DFT results

CaGa2SiPN3 (Cm); r²SCAN; calculated band gap: 1.51 eV
Au4Al (C2/m), in the Zn4Al lattice; GGA-PBEsol; resistivity ρ at 300 K: 6.2 micro-ohm cm [experimental value: unstrained Au4Al (cubic): resistivity = 37.5 μΩ cm]
silver (Fm-3m), +3% biaxial strain in (111), no Poisson relaxation; SCAN+rVV10; density of states within about 0.2 eV of the Fermi energy: 0.269 states/eV per atom; avg. Fermi velocity vF: 14.41 10⁵ m/s; direction-averaged Drude plasma frequency: 9.072 eV; in-plane Drude plasma frequency: 9.035 eV; ωp ∥ c: 9.147 eV; product of resistivity and electron mean free path, averaged over directions: 8.820 10⁻¹⁶ Ω m² [experimental value: unstrained Ag (Fm-3m): plasma energy = 9 eV (approximate, Drude plasma energy), plasma energy = 9.2 eV (optical constants)]
CsInCl3 (R-3); GGA-PBEsol; maximum phonon frequency at Γ (simulation cell): 243.9 cm⁻¹
TaW4 (R-3m), -1% biaxial strain in the (11-20) plane; r²SCAN; density of states within about 0.2 eV of the Fermi energy: 0.361 states/eV per atom; E_strained − E_unstrained: 5.163 meV/atom; average in-plane normal stress (+ tensile, − compressive): -5.116 GPa
ScPtZn2 (Fm-3m); PET-OMAD-S (machine-learned potential); mean atomic volume: 15.0 A^3/atom
SnZrSe4 (I-4); DFT-LDA (remark: doubtful: it includes the strain energy of another functional's geometry); E_form: -0.53 eV/atom
CaZrP2O8 (C2/m); r²SCAN (remark: without LO-TO splitting); highest-frequency Γ mode without LO–TO splitting: 1218 cm⁻¹
Ca2PdZnP2 (P-6m2); SCAN; mean atomic volume: 20.0 A^3/atom
VNb3 (P4/mmm); WC; calculated band gap: 0.00 eV
MnNi3Ga2 (P-3m1), (0001)-plane biaxial strain: -1.5%; r²SCAN; mean atomic volume: 11.8 A^3/atom
BaCd2O3 (P-3m1), in the SrCd2O3 lattice; N12-SX; calculated minimum direct energy gap: 2.595 eV
YAgGa (P-6m2); GGA-PBEsol; density of states within about 0.4 eV of the Fermi energy: 0.524 states/eV per atom; Voigt–Reuss–Hill shear modulus: 44.55 GPa; VRH-averaged elastic modulus E: 113.9 GPa; C11: 171.1 GPa; C12: 65.97 GPa; C13: 53.35 GPa
LaRuRhAs2 (I-4m2); HSE; lowest Γ-point phonon frequency excluding acoustic modes (imaginary reported as negative): 86.81 cm⁻¹
AlB2P3 (P3m1); HSE; mean atomic volume: 14.3 A^3/atom
GaAl2B2Sb5 (R3m); vdW-DF2 (remark: without LO-TO splitting); highest-frequency Γ mode without LO–TO splitting: 516 cm⁻¹
V6GeSn (Pm-3); HSE12s; calculated band gap: 0.00 eV
WMoN (Imma); GAM; mean atomic volume: 12.2 A^3/atom
KRb3SeSO6 (P3m1); GGA-PBEsol; compression modulus: 27 GPa
Mg5S3Se2 (Cm); r²SCAN; εs: 6.5
La2ZnCd (Pmm2); SOGGA; E_form: -0.27 eV/atom
AlIn3P2AsSb (P1), ε = +2% along [010], all other strain components zero; MACE-MPA-0+D3(BJ) (machine-learned potential); E_strained − E_unstrained: 2.899 meV/atom; σ (uniaxial, tension positive): 1.714 GPa
WMnNiAl (F-43m); PET-OMat-S (machine-learned potential); mean atomic volume: 12.9 A^3/atom
CsNaPdH2 (I4mm), (001)-plane biaxial strain: -0.75%; DFT-LDA; mean atomic volume: 19.9 A^3/atom
NbAsP (C2/m); HSE; E_form: -0.74 eV/atom
TiWO5 (Amm2); r²SCAN; mean atomic volume: 12.9 A^3/atom
Al4PAs3 (Pmm2), -1.5% uniaxial strain parallel to [001]; GGA-PBEsol; mean atomic volume: 22.2 A^3/atom
BaCu2Sn (R-3m); SevenNet-0 (machine-learned potential) (remark: without LO-TO splitting); highest-frequency Γ mode without LO–TO splitting: 164 cm⁻¹
NbW3RuC5 (P3m1); PET-OMat-S (machine-learned potential); C44: 179.9 GPa; Hill-averaged Poisson ratio: 0.249; polycrystalline longitudinal sound velocity: 6.951 km s⁻¹; transverse sound velocity vt of the polycrystalline aggregate: 4.020 km s⁻¹; θD from elastic constants: 604.4 K
chalcopyrite AgTlSe2 (I-42d), -1.5% biaxial strain in the (100) plane; GGA-PBEsol; lowest Γ-point phonon frequency excluding acoustic modes (imaginary reported as negative): 24.32 cm⁻¹
ScRhCu2 (P4/mmm); r²SCAN (remark: doubtful); avg. Fermi velocity vF: 4.889 10⁵ m/s
Rb5AgO2Te (P4/mmm); MACE-MPA-0 (machine-learned potential); C44: 5.76 GPa; Hill-averaged Poisson ratio: 0.307; polycrystalline longitudinal sound velocity: 2.928 km s⁻¹; transverse sound velocity vt of the polycrystalline aggregate: 1.545 km s⁻¹; θD from elastic constants: 157.5 K